DFT results

Calculations on C4Si [R3m] (+1.2% uniaxial strain along [0001]) with r2SCAN yield an average transverse strain of -0.115 %.
With vdW-DF2, we obtain for CuSbN2 [I-42d] (remark: without LO-TO splitting) a highest Γ-point phonon frequency of 512 cm⁻¹.
With PBEsol, we obtain for Cu3Sb [Pm-3m] a cell volume per atom of 14.2 Å^3/atom.
With PBEsol, we obtain for Cu$_2$AgSc$_2$ [I4/mmm] an electronic density of states near the Fermi level (within about 0.2 eV) of 0.594 states/eV per atom, a Hill-averaged shear modulus G$_H$ of 38.54 GPa, an E$_{Hill}$ of 102.8 GPa, a C$_{11}$ of 135.9 GPa, a C$_{12}$ of 85.05 GPa and a C$_{13}$ of 90.03 GPa.
Calculations on AuNa$_3$Te$_2$ [I4$_1$32] (+3.6% axial strain in the [111] direction) with PBEsol yield a strain-induced change in total energy of 2.294 meV/atom and a uniaxial stress (tension positive) of 0.749 GPa.
Calculations on HfPd2In [P4/mmm] with MACE-MPA-0 (machine-learned potential) yield a cell volume per atom of 18.5 Å^3/atom.
With HSE06, we obtain for Zn$_8$SeTe$_7$ [Pmm2] a theoretical bandgap of 1.95 eV.
With MGGAC, we obtain for BiPd$_2$Y [P4/mmm] (P4/mmm-ordered, unlike-pair fraction 67%) (remark: doubtful) an electronic density of states near the Fermi level (within about 0.4 eV) of 0.479 states/eV per atom.